Simulation summary

Q: What does rev-vdW-DF2//r2SCAN+rVV10 give for atomic F adsorbed on bare tetragonal SrTiO3(001), SrO-ended (adsorbate density 0.83 nm^-2) (remark: not checked against measurements; the real surface's reconstruction is left out)?
A: The adsorption energy (negative if bound) is -3.40 eV and the adsorption energy (against half a free F2 molecule) is -2.23 eV.

Task: estimate the rev-vdW-DF2 result for an ordered monolayer of the carboxylic acid C9H18O2 (R-COOH → RCOO* + H*, R = octyl, H* on a surface anion) on bare (-111) surface of the monoclinic polymorph of HfO2 (grafting density 4.58 molecules/nm², 2 per simulation cell) (remark: this kind of calculation missed its lab check; such tilts were far too large).
Answer: mean tilt of the tails from the surface normal 43.5 degrees

Q: What does LAK on r2SCAN geometries give for an O atom (neighbours Ga at 1.87 Å (which has 4 O), Ga at 1.92 Å (5 O), In at 2.09 Å (5 O); 2.91 Å from the defect) at an O vacancy (charge 0; the missing O was bonded to 2 In and 1 Ga; nearest metals In at 1.4 Å, Ga at 1.7 Å, In at 2.2 Å, Ga at 3.7 Å and Ga at 3.7 Å) in non-crystalline InGaZnO4 (remark: such values missed their lab check; a learned potential made the glass)?
A: The quadrupole coupling C_Q of ¹⁷O is 4.09 MHz and the field-gradient asymmetry η is 0.22.

Task: estimate the rev-vdW-DF2 result for a single Mo_Si defect 3.1 Å beneath the Si-terminated PtSi(011) surface (shortest axis b, longest axis c, molybdenum relaxes out of the lattice site) (remark: a host atom moved far off its site).
Answer: height of Mo above the clean surface's top atoms -2.17 Å, displacement of Mo from the lattice site 1.16 Å, distance from Mo to the nearest Si 2.49 Å, distance from Mo to the nearest Pt 2.63 Å, Bader charge of Mo 0.66 e and largest displacement of a host atom 1.39 Å

Task: estimate the ωB97M-V//r2SCAN+rVV10 result for the reaction Zn* + 2 Cl* + 2 NMe3(g) → Zn vacancy + ZnCl2(NMe3)2(g) at a top Zn atom (originally bonded to 4 Cl) on (100) facet of δ-ZnCl2 (A = 1.82 nm² per surface cell) (remark: not checked against measurements).
Answer: overall reaction energy per atom removed 0.33 eV

Q: What does DFT (r2SCAN) give for an O atom (bonded to 2 In and 2 Zn; 3.15 Å from the defect) at interstitial H (charge -1; as H on metal; nearest metals Zn at 1.7 Å, Zn at 1.7 Å, In at 3.0 Å, In at 3.2 Å and Ga at 3.3 Å) in amorphous In-Ga-Zn oxide (In:Ga:Zn = 3:1:2) (remark: such values missed their lab check; a learned potential made the glass; the structure isn't a minimum in HSE06; usually not the lowest form at this charge; includes a lasting rearrangement of the glass)?
A: The quadrupole coupling C_Q of ¹⁷O is -2.05 MHz and the field-gradient asymmetry η is 0.61.

Task: estimate the PBE0-D3(BJ)//ωB97X-D3(BJ) result for the gas-phase DEA reaction NbBr2 + e⁻ → NbBr + Br⁻ (remark: not checked against measurements).
Answer: thermochemical threshold energy at 0 K 1.03 eV

Q: What does scalar-relativistic r2SCAN give for an isolated neutral K–Rh atom pair (K → Rh (at rest), vs. E_lab, classical scattering on the repulsive part of V(r), lowest state found) (remark: not checked against measurements)?
A: The nuclear stopping cross section (at 138 eV) is 209 eV Å², the nuclear stopping cross section (at 414 eV) is 395 eV Å², the nuclear stopping cross section (at 1380 eV) is 723 eV Å² and the nuclear stopping cross section (at 4140 eV) is 1070 eV Å².

Task: estimate the r2SCAN+rVV10 result for the reaction AsH3 → AsH2* + H* on amorphous Al2O3 with 7.2×10¹⁴ OH/cm² (slab cell with a surface area of 1.11 nm²) (remark: not checked against measurements; one patch of a glass that a learned potential made; the slab has a lower form).
Answer: reaction energy (from the separated reactants to the adsorbed products) 1.40 eV

Task: estimate the PBEsol (partly with r2SCAN force constants) + T-matrix and Boltzmann transport result for aluminum-site antimony in zincblende AlP (1E20 defects/cc, defect charge +2, free-carrier scattering off) (remark: the same calculation in r2SCAN missed its lab check on dopants that give free carriers; the defect's scattering is probably a little low).
Answer: mean phonon-defect scattering rate from the force-constant change alone (1 THz) 0.031 ns⁻¹, mean phonon-defect scattering rate from the force-constant change alone (1.5 THz) 0.22 ns⁻¹, mean phonon-defect scattering rate from the force-constant change alone (2 THz) 0.80 ns⁻¹, mean phonon-defect scattering rate from the force-constant change alone (3 THz) 13 ns⁻¹, mean phonon-defect scattering rate from the force-constant change alone (4 THz) 52 ns⁻¹ and mean phonon-defect scattering rate from the force-constant change alone (6 THz) 19 ns⁻¹

Q: What does hybrid DFT (HSE06) give for an interstitial Si atom located within the sheet of suspended monolayer MoSi2N4 (remark: the same atoms are lower as another defect; such values missed their lab check)?
A: The transition level above valence band (+1/0) is 0.59 eV, the transition level below conduction band (+1/0) is 1.70 eV, the transition level relative to the vacuum level (+1/0) is -5.21 eV, the transition level above valence band (0/-1) is 2.44 eV, the transition level below conduction band (0/-1) is -0.15 eV and the transition level relative to the vacuum level (0/-1) is -3.36 eV.

Q: What does rev-vdW-DF2 give for CCHCHCCHCHC adsorbed on Rh(211)?
A: The shortest bond from adsorbate C to surface Rh is 1.99 Å and the longest C-C bond length within the adsorbate is 1.46 Å.

Q: What does optB88-vdW//rev-vdW-DF2 give for NH3 adsorbed on the (010) surface of NiSi with mixed Ni/Si termination (lattice parameters b < a < c) (remark: the same calculation in rev-vdW-DF2 missed its lab check)?
A: The adsorption energy (negative if bound) is -1.07 eV.

Q: What does DFT (LDA) give for wz-Al0.67Sc0.33N with a cation-site Ga concentration of 8.33% ((0001) film, biaxial strain ε = -1%, one quasi-random cation arrangement in an Al28Sc16Ga4N48 cell) (remark: the same calculation in HSE06 missed its lab check)?
A: The theoretical band gap (counting any defect levels) is 3.4 eV.

Task: estimate the transition-state theory on optB88-vdW//r2SCAN+rVV10 result for the reaction Ge-H* + SiH3Cl → Ge-SiH2Cl* + H2 on Ge(100)-(2×1), with one H on each dimer atom (1.28 nm² cell, gas at 10 Pa) (remark: r2SCAN+rVV10 missed its lab check on sticking probabilities; with estimated vibrations).
Answer: log10 of the net rate per site in s⁻¹, ignoring competing reactions (150 °C) -18.3, log10 of the net rate per site in s⁻¹, ignoring competing reactions (250 °C) -14.6, log10 of the net rate per site in s⁻¹, ignoring competing reactions (350 °C) -12.1 and log10 of the net rate per site in s⁻¹, ignoring competing reactions (450 °C) -10.2

Q: What does r2SCAN on HSE06 geometries give for Sb on Si's site in Si2N2O (Cmc21) (charge 0, spin 1/2, about C1 symmetry, nucleus: Si with 1 O at 1.60 Å and 3 N at 1.69 to 1.75 Å, 3.07 Å from the atom with the most spin) (remark: the isotropic part lacks core polarization)?
A: The isotropic ²⁹Si hyperfine coupling a is 7.10 MHz and the axial ²⁹Si hyperfine coupling b (A∥ = a + 2b) is -1.38 MHz.

Task: estimate the r2SCAN ΔSCF on r2SCAN+rVV10 geometries result for a C atom (bonded to 3 H and Ga; one of 3 alike) of intact adsorbed GaMe3 on (0001) face of beta-Si3N4 bearing 6.0 NH2 and 6.0 NH species per square nanometre (0.67 nm⁻² coverage) (remark: not checked against measurements).
Answer: core-level C 1s binding-energy shift (relative to C bonded to 3 H and Ga in gaseous GaMe3) -2.39 eV, initial-state part of the C 1s shift (relative to C bonded to 3 H and Ga in gaseous GaMe3) -1.37 eV and final-state (screening) part of the C 1s shift (relative to C bonded to 3 H and Ga in gaseous GaMe3) -1.02 eV

Q: What does B2GP-PLYP-D3(BJ)//ωB97X-D3(BJ) give for electron-impact ion-pair formation from gas-phase PbS2 giving PbS⁺ and S⁻ (remark: not checked against measurements)?
A: The thermochemical threshold energy at 0 K is 8.53 eV.

Task: estimate the r2SCAN+rVV10 result for a C atom (in C9H10O3Ru; bonded to 3 C, and to Ru of the surface) of reacted tricarbonyl(2,3-dimethylbutadiene)ruthenium (split into C8H10O2Ru (on Ru) and CO (on Ru)) on pristine ruthenium (0001) substrate (0.99 nm⁻² coverage) (remark: other products may be lower).
Answer: shortest bond length C-C 1.46 Å, longest bond length C-C 1.51 Å, bond length C-Ru (to the surface) 2.31 Å and height above the adsorbate-free surface's top heavy atom 2.5 Å

Q: What does LAK on r2SCAN geometries give for an O atom (bonded to 1 In, 1 Ga and 1 Zn; 2.56 Å from the defect) at an O vacancy holding two H (charge 0; as two H on metals; the missing O was bonded to 1 In and 3 Zn; nearest metals Zn at 1.9 Å, Zn at 2.1 Å, Zn at 2.3 Å, In at 2.6 Å and Zn at 3.1 Å) in non-crystalline In–Ga–Zn oxide with [In]:[Ga]:[Zn] = 1:1:4 (remark: such values missed their lab check; a learned potential made the glass)?
A: The quadrupole coupling C_Q of ¹⁷O is 2.43 MHz.

Task: estimate the ωB97M-V//ωB97X-D3(BJ) result for the gas-phase dissociation NMe2⁺ → MeN=CH2⁺ + H (parent molecule: dimethylaminyl radical) (remark: not checked against measurements; a ground state's spin is unsure; the ion is taken intact, though it has a lower isomer).
Answer: dissociation energy at 0 K 1.62 eV

Q: What does PBE0-D3(BJ) give for the gas-phase reaction SiHMe3 + H2O → SiHMe2(OH) + CH4 (remark: not checked against measurements; the barrier from the reactants' complex may be much higher)?
A: The activation enthalpy at 298 K (one step, from separated reactants) is 181.7 kJ/mol and the activation entropy at 298 K and 1 bar (one step, from separated reactants) is -140 J/(mol K).

Q: What does DFT (r2SCAN) give for the β-Ga2O3 (-312) twin boundary (remark: not checked against measurements; a lower structure may exist)?
A: The work of separation is 1.74 J/m².

Task: estimate the PBE0-D3(BJ)//ωB97X-D3(BJ) result for the gas-phase ion-pair formation e⁻ + MoO2Cl(OMe) → MoO2Cl⁻ + OCH3⁺ (rearranged) + e⁻ (remark: not checked against measurements; a ground state's spin is unsure).
Answer: thermochemical threshold energy at 0 K 8.94 eV

Task: estimate the hybrid DFT (HSE06) result for a substitutional tungsten dopant in Si (μ_tot(q = 0) = 2 μB, μ_tot(q = -1) = 1 μB).
Answer: transition level above valence band (0/-1) 1.10 eV and transition level below conduction band (0/-1) 0.04 eV

Task: estimate the ωB97M-V with measured sublimation enthalpies result for the reaction Mo(PhEt)2(g) + 22 CH3CH2OH(g) → Mo(s) + 22 CH3CHO(g) + 16 CH4(g) (PhEt: ethylbenzene) (remark: this method missed its lab check).
Answer: reaction enthalpy at 298 K 0.96 eV

Task: estimate the PBE0-D3(BJ) on r2SCAN+rVV10 geometries result for one triplet O2 molecule in low-density non-crystalline SiO2 (most stable location in one simulation box, center-to-nearest-atom distance in undisturbed glass: 3.15 Å, shortest O···O contact: 3.11 Å) (remark: not checked against measurements; the glass is a bond-switching model; the search can miss sites where the gas takes an electron or reacts).
Answer: solution energy (from the free gas, negative if bound) -0.23 eV

Q: What does r2SCAN+rVV10 give for aluminum (100) surface, bare before adsorption, with 12.6 × 10¹⁴ H atoms/cm² adsorbed (A = 1.27 nm² per surface cell) (remark: from a provisional projection)?
A: The mean H-Al ICOHP (added H bonded to 2 Al) is -3.18 eV and the mean H-Al bond order ICOBI (added H bonded to 2 Al) is 0.39.

Q: What does HSE06 on r2SCAN geometries give for a Ga atom (bonded to 5 O at 1.90 to 2.04 Å) in a-In-Ga-O (cation ratio In:Ga = 2:1) (quenched, defect-free, sample ID 2) (remark: such values missed their lab check; a learned potential made the glass)?
A: The quadrupole coupling C_Q of ⁷¹Ga is 19.9 MHz.

Task: estimate the DFT (PBEsol) result for polar orthorhombic HfO2 (space group Pca2_1) with 12.5% of the cations replaced by Gd and 12.5% by Nb (at zero stress, single quasirandom Hf24Gd4Nb4O64 supercell without domain walls, tensor axes: 1 long axis, 3 along P (P = 0 in fluorite)) (remark: not checked against measurements).
Answer: piezoelectric constant d33 -2.9 pm/V, piezoelectric constant d31 -4.4 pm/V, piezoelectric constant d32 -2.0 pm/V, piezoelectric constant d15 -3.8 pm/V, piezoelectric constant d24 10.3 pm/V and piezoelectric constant d33,f of a clamped film (along c) -4.85 pm/V

Task: estimate the r2SCAN + Landauer transport result for the (31-41) twin-matrix interface in HCP titanium (remark: this method missed its lab check; may depend on the cell's size).
Answer: specific resistance of one spin channel alone (spin up) 6.85 fΩ m² and specific resistance of one spin channel alone (spin down) 6.63 fΩ m²

Q: What does HISS + transition-state theory with a kT/h prefactor give for dangling bond on a silicon atom with two Si and one O nearest neighbors, in the vicinity of the interface of the Si(001)/SiO2/HfO2 stack (0.5 Å into the Si from interface 4, the lower (001) face of Si against SiO2, total charge 0, reaction: Si-H + H2O → Si-OH + H2) (remark: one path at one site in one model; the molecule starts bonded to another atom; not checked against measurements)?
A: The log10 of the zero-point-corrected forward rate per second (at 125 °C) is -18.1 and the log10 of the zero-point-corrected forward rate per second (at 400 °C) is -5.2.